First-principles data

Within HSE06, CuAlSnSe4 [I-4] (+2% biaxial strain in the (001) plane) is found to have a lattice constant a of 5.774 Å, a unit-cell parameter c of 10.89 Å, a calculated density of 4.802 g/cc, a mean nearest-neighbour distance of 2.442 Å, a d_min(Al–first shell) of 2.412 Å and a longest Al–neighbour distance in the first coordination sphere of 2.412 Å.